Computed values

surface reaction HCN_ads → CN_ads + H_ads on CoAl(110), Al/Co termination | rev-vdW-DF2 (remark: not checked against measurements) | ΔE_rxn (species adsorbed separately): -0.03 eV
bare tetragonal SrTiO3(001), SrO-ended, etch step COF2(g) → COF (on 1 O and 2 Sr) + F (on 3 Sr and 1 Ti) (COF2 breaking its C-F bond), 1.21 nm² cell | HSE06-D3(BJ)//r2SCAN+rVV10 (remark: not checked against measurements) | ΔE from the separated reactants to the product: -3.94 eV
CCHCHCHCO* + O* -> CCHCCHCO* + OH* on Co (0001) | r2SCAN+rVV10//rev-vdW-DF2 (remark: not checked against measurements; its magnetic state may differ from rev-vdW-DF2's) | ΔE_rxn (species adsorbed separately): 0.28 eV
the reaction cyclo[CH2CH2CHCHCH]* → CpH* + H* on Ni/Si-terminated NiSi(010) (axes b < a < c) | optB88-vdW//rev-vdW-DF2 (remark: not checked against measurements) | ΔE_rxn (species adsorbed separately): -0.32 eV
reaction Ru(C6H6)(tmm)* → Ru(C6H6)* + tmm* on Ru(0001), tmm: trimethylenemethane | r2SCAN+rVV10//rev-vdW-DF2 (remark: this method puts whole depositions too far uphill) | ΔE_rxn (species adsorbed separately): -2.92 eV
surface reaction CH4_ads → CH3_ads + H_ads on CoSi(100), Co/Si termination | RPBE//rev-vdW-DF2 (remark: not checked against measurements) | ΔE_rxn (species adsorbed separately): 0.34 eV
Al(N(CH3)2)(C2H5)2* → Al(C2H5)2* + N(CH3)2* on the Al-terminated Al3Ti(110) surface | optB88-vdW//rev-vdW-DF2 (remark: this method puts whole depositions too far uphill) | ΔE_rxn (species adsorbed separately): 0.09 eV
decomposition of surface-bound CHCO to surface-bound CHC and oxygen adatom on Ni(111) | optB88-vdW//rev-vdW-DF2 (remark: not checked against measurements) | ΔE_rxn (species adsorbed separately): -0.12 eV